First-principles data

| crystal | symmetry | case | method | remark | result |
|---|---|---|---|---|---|
| VPd$_{2}$ | - | film with its surfaces parallel to the (100) planes, ca. 12 Å thick, outermost palladium exchanged for nickel | HSE | - | electronic density of states near the Fermi level (within about 0.2 eV) 0.569 states/eV per atom |
| YGa$_{3}$(111) surface | Pm$\bar{3}$m | d$_{slab}$ = 14.6 Å | r²SCAN | - | electronic density of states near the Fermi level (within about 0.2 eV) 0.332 states/eV per atom |
| Ru$_{3}$PtNi$_{2}$(100) surface | Pmma | d$_{slab}$ = 3.7 Å | SOGGA | doubtful | electronic density of states near the Fermi level (within about 0.2 eV) 1.616 states/eV per atom |
| orthorhombic Ti$_{3}$Sn(010) surface | - | d$_{slab}$ = 10.4 Å | HSEsol | - | electronic density of states near the Fermi level (within about 0.2 eV) 0.869 states/eV per atom |
| YRhZn | - | film with its surfaces parallel to the (10$\bar{1}$0) planes, roughly 12 angstroms thick, using the ordered phase's crystallographic axes | optB88-vdW | - | electronic density of states near the Fermi level (within about 0.2 eV) 0.414 states/eV per atom |
| HfB(001) surface | Cmcm | d$_{slab}$ = 6.4 Å | GGA-PBEsol | - | electronic density of states near the Fermi level (within about 0.2 eV) 0.590 states/eV per atom |
| BaRuP(101) surface | P4/nmm | d$_{slab}$ = 14.9 Å | r2SCAN+SOC | - | electronic density of states near the Fermi level (within about 0.2 eV) 0.609 states/eV per atom |
| Y$_{2}$ZrP$_{3}$(100) surface | I4/mmm | d$_{slab}$ = 3.9 Å | r²SCAN | - | electronic density of states near the Fermi level (within about 0.2 eV) 0.289 states/eV per atom |
| NbMo | - | (110) film, about 9 Å thick, with Ta for the outermost Nb | GGA-PBEsol | - | electronic density of states near the Fermi level (within about 0.2 eV) 0.932 states/eV per atom |
| TaMo$_{8}$(110) surface | I4/mmm | d$_{slab}$ = 20.0 Å | HSE | - | electronic density of states near the Fermi level (within about 0.2 eV) 0.521 states/eV per atom |
| PdSe | - | film with its surfaces parallel to the (11$\bar{2}$0) planes, ca. 11 Å thick, outermost selenium exchanged for tellurium | rev-vdW-DF2 | - | electronic density of states near the Fermi level (within about 0.2 eV) 0.448 states/eV per atom |
| AuCu$_{4}$(101) surface | I4/mmm | d$_{slab}$ = 10.7 Å | r²SCAN | - | electronic density of states near the Fermi level (within about 0.2 eV) 0.296 states/eV per atom |
| WIr8 | I4/mmm | (001) surface, 7.7 Å film | GGA-PBEsol | - | electronic density of states near the Fermi level (within about 0.2 eV) 1.248 states/eV per atom |
| RhNiCu$_{4}$(110) surface | P4/mmm | d$_{slab}$ = 3.6 Å | GGA-PBEsol | doubtful | electronic density of states near the Fermi level (within about 0.2 eV) 1.091 states/eV per atom |
| Cu2NiO3 | Pmmn | (010) surface, 4.7 Å film | r²SCAN | not the ground state | electronic density of states near the Fermi level (within about 0.2 eV) 0.625 states/eV per atom; spin polarization P close to the Fermi level 3.86 % |
| ScIrGa | Pnma | (001) surface, 3.7 Å film | r²SCAN | - | electronic density of states near the Fermi level (within about 0.2 eV) 0.448 states/eV per atom |